DFT results

[DFT-r2SCAN] orthorhombic Nb₃CN₂ (#38): density of states within about 0.2 eV of the Fermi energy = 0.235 states/eV per atom
[DFT (LDA)] (010) orthorhombic antimony telluride surface (#71), 12.5 Å thin film (remark: doubtful): density of states within about 0.2 eV of the Fermi energy = 0.494 states/eV per atom
[DFT-PBE] Ni3Sn (P63/mmc), (0001) surface, 8.4 Å film (remark: doubtful): density of states within about 0.2 eV of the Fermi energy = 0.902 states/eV per atom
[DFT-r2SCAN] (010) MnP-type chromium phosphide surface, 4.5 Å thin film (remark: doubtful): density of states within about 0.2 eV of the Fermi energy = 0.807 states/eV per atom
[DFT-PBE] scandium monosulfide, (001) thin film, thickness of about 8 Å, with substitution of the outermost Sc by In: density of states within about 0.2 eV of the Fermi energy = 0.921 states/eV per atom
[DFT-PBEsol] vanadium dioxide(R), (001) slab, 5.7 Å thin film: density of states within about 0.2 eV of the Fermi energy = 0.511 states/eV per atom, spin polarization near the Fermi level = 98.08 %, largest atomic spin magnetic moment = 1.132 μB
[DFT-r2SCAN] (101̄0) hexagonal tantalum nitride surface (#194), 5.1 Å thin film: density of states within about 0.2 eV of the Fermi energy = 0.514 states/eV per atom
[DFT (LDA)] (100) orthorhombic ordered Zr₀.₅Ti₀.₅Si surface (#31), 5.5 Å thin film: density of states within about 0.2 eV of the Fermi energy = 0.567 states/eV per atom